Formula	Space group	Case	Functional	Remark	Result
cubic Al	Im-3m, cubic	at 5 GPa	DFT-HSE06	-	density of states within about 0.2 eV of the Fermi energy 0.338 states/eV per atom; mean Fermi velocity ⟨vF⟩ 18.69 10⁵ m/s
Ba2OsP2	I4/mmm	-	DFT-r2SCAN	-	density of states within about 0.2 eV of the Fermi energy 0.470 states/eV per atom; spin polarization near EF -41.53 %; max. atomic spin moment ms 0.366 Bohr magnetons
ZrTa2Si2	P4/mbm	-	DFT (LDA)	-	density of states within about 0.2 eV of the Fermi energy 0.256 states/eV per atom
cubic W3Au	Pm-3n, cubic	under uniaxial strain of +1.6% in the [111] direction	HISS	doubtful	density of states within about 0.2 eV of the Fermi energy 0.560 states/eV per atom